optB88-vdW on rev-vdW-DF2 geometries run on bare rutile SnO2(110), ordered monolayer of the thiol C12H23F3S (R-SH → RS* + H*, R = 12,12,12-trifluorododecyl, H* on a surface anion) (remark: not checked against measurements; sensitive to the slab's thickness; a small difference, which magnifies errors) finished: reaction energy ΔEr per molecule inserted into the monolayer (from 2.33 to 3.11 molecules/nm², negative if downhill) = -2.8 eV, reaction energy ΔEr per molecule inserted into the monolayer (from 3.11 to 4.66 molecules/nm², negative if downhill) = -1.2 eV
optB86b-vdW on r2SCAN geometries run on orthorhombic molybdenum carbide (Mo2C) (Pbcn), palladium on the carbon site (PdC) (remark: not checked against measurements) finished: Pd impurity formation energy, referenced to bulk Pd and diamond = 5.47 eV
HISS run on Ga dangling bond with three N back-bonds and added CH3 near the Si3N4 interface on the polar faces of GaN, depth 0.6 Å in the GaN, Ga-polar (0001) face against Si3N4, interface 1 (remark: one site in one model; the site was built around H, so may be tight; a lower structure may be missing; its depth differs with its charge; not checked against measurements) finished: Eb (positive if bound) relative to an isolated CH3 radical at fixed charge 0 = 1.70 eV, passivation energy relative to a free CH3 radical (positive for binding), mid-gap Fermi level in GaN = 0.61 eV
transition-state theory on rev-vdW-DF2//r2SCAN+rVV10 run on clean Si(111)-2×2 with adatoms, reaction Al(CH3)3(g) → Al(CH3)2* + CH3* (dissociative adsorption; Al(CH3)2 goes to the Si rest atom and CH3 to the Si adatom) at an adatom and the nearest rest atom (bare Si and bare Si), 1.54 nm² cell (remark: r2SCAN+rVV10 missed its lab check on barriers) finished: log₁₀ of the first-order rate constant for reaction from the adsorbed state, in s⁻¹, at 400 °C = 10.9, log₁₀ of the first-order rate constant for reaction from the adsorbed state, in s⁻¹, at 600 °C = 11.3, log₁₀ of the first-order rate constant for reaction from the adsorbed state, in s⁻¹, at 800 °C = 11.6, log₁₀ of the first-order rate constant for reaction from the adsorbed state, in s⁻¹, at 1000 °C = 11.8
rev-vdW-DF2 run on CH3CH(CH3)OH* → CH3CH(CH2)OH* + H*, Rh(111), 2.5 Me-amd nm⁻² precoverage, 1.57 nm² cell, Me-amd: N,N'-dimethylacetamidinate (remark: this method missed its lab check on clean surfaces' barriers; any barrier to entering the layer is left out) finished: ETS relative to the gas-phase reactant = -0.04 eV
LC-ωPBE-D3(BJ)/SMD//B3LYP-D4 with no outer waters run on the aqueous conversion of [La(NO3)(OH)(H2O)6]⁺ (distorted dodecahedral, singlet, ligand bound by 1 O) to [La(NO3)(OH)(H2O)4]⁺ (pentagonal bipyramidal, singlet, ligand bound by 2 O), balanced by liquid water; ligand, in any protonation state: nitrate (remark: not checked against measurements) finished: standard free energy change ΔG° at 25 °C = -16.7 kJ/mol
a collision-limit estimate on PBE0-D3(BJ) run on gas-phase reaction Ru(C2H4)(CO)4 → Ru(CO)4 + C2H4 (remark: not checked against measurements) finished: log10(k∞,max/s⁻¹) at 200 °C = 5.3, log10(k∞,max/s⁻¹) at 300 °C = 7.6
transition-state theory on RPBE//r2SCAN+rVV10 run on hydroxylated bixbyite In2O3(111), OH_br density = 3.4 nm⁻² (br = bridging), reaction O-ZnMe* + H2O → O-Zn(OH)* + CH4 (co-reactant's ligand exchange; following O-H* + ZnMe2 → O-ZnMe* + CH4; the grafted Zn is bonded to one O and one OH of the surface), 1.78 nm² simulation cell (remark: r2SCAN+rVV10 missed its lab check on barriers) finished: log₁₀ of the first-order rate constant for reaction from the adsorbed state, in s⁻¹, at 400 °C = 1.1
PBEsol ΔSCF on r2SCAN+rVV10 geometries run on bare, unpassivated (110) InP, N atom (in H3N2; bonded to 2 H and N, and to In of the surface) of the adsorbed product of the step N2H4 → NHNH2* + H* (N2H4 dissociates at a bond to H), areal coverage of 0.68 per square nanometer (remark: not checked against measurements; the product may have lower forms) finished: ΔEB(N 1s) relative to N coordinated by 2 H and one N in N2H4 gas = -1.07 eV
rev-vdW-DF2//r2SCAN+rVV10 run on octafluorocyclobutane adsorbed on bare GaAs(110), coverage 0.74 per nm², intact (remark: the same calculation in r2SCAN+rVV10 missed its lab check) finished: adsorption energy E_ads (negative = exothermic) = -0.28 eV
r2SCAN on r2SCAN+rVV10 geometries run on amorphous phosphosilicate with a 1:8 phosphorus-to-silicon atom ratio (represented by Si32P4O74), reaction P=O + H2 → P(H)-OH of one molecule with one P=O bond, average of 3 typical bonds (remark: the same calculation in r2SCAN+rVV10 missed its lab check on reaction energies; the glass is a bond-switching model) finished: energy of the product minus that of the free molecule plus the empty glass = 0.76 eV
LAK on r2SCAN geometries run on a-Ga-Zn-O (cation ratio Ga:Zn = 2:1), O atom (bonded to 3 Ga; 3.89 Å from the defect) at an O vacancy holding one H (charge +1; as H on metal; the missing O was bonded to 2 Ga and 1 Zn; nearest metals Ga at 1.7 Å, Zn at 1.8 Å, Ga at 3.0 Å, Zn at 3.3 Å and Ga at 3.5 Å) (remark: such values missed their lab check; a learned potential made the glass) finished: ¹⁷O C_Q = 4.68 MHz
GGA-PBEsol run on α-cristobalite SiO2(101) with 4.9 single silanols per nm², band of the rock of CH3 bonded to N (the 2nd highest in wavenumber of 3 such; 3 modes per cell) at the reacting site after the step Ge-O-H* + Hf(NMe2)4 → Ge-O-Hf(NMe2)3* + HNMe2 (earlier: GeCl4 binds at O-H and loses Cl as HCl, then H2O replaces the grafted group's Cl with OH, releasing HCl (three times)), 1.6 nm² cell (remark: not checked against measurements; the product may have lower forms; rough, from few k-points) finished: IR band intensity per simulation cell (sum over both field directions parallel to the surface) = 6.6 km/mol
r2SCAN on r2SCAN+rVV10 geometries run on 7-cation-layer free-standing (0001) slab of hexagonal wurtzite ZnO (P63mc), 2×2 surface cell, positive face with 2 OH⁻ added, negative face with 2 H⁺ added, 1 Be replacing Zn per 36 Å² cell, located in the negative face's outermost cation layer (remark: the same calculation in r2SCAN+rVV10 missed its lab check) finished: Be segregation energy relative to the film centre, negative when favourable = -0.357 eV per Be
r2SCAN+rVV10 run on a-InGaZnO4 (6.9 OH/nm²), band of the bend of OH bonded to In and Zn (the higher in wavenumber of 2 such; one mode per cell) at the reacting site before the step O-H* + AlMe3 → O-AlMe2* + CH4, slab model with a cell area of 1.2 nm² (remark: such values missed their lab check in r2SCAN+rVV10; one small patch, and a learned potential made the glass) finished: band position (harmonic approximation) = 862 cm⁻¹, vibrational wavenumber in the harmonic approximation with hydrogen exchanged for deuterium = 641 cm⁻¹
r²SCAN run on 4H-SiC (P63mc), C on Si's site next to Mg on Si's site, on the quasi-cubic site of Si and the quasi-cubic site of Si, net spin 1 μB at charge -1 and 0 μB at charge -2 (remark: such barriers missed their lab check, and real ones can be far lower) finished: classical electron capture barrier at charge -1 from the configuration coordinate diagram = 0.55 eV, Eb (Marcus), electron capture, q = -1 = 0.75 eV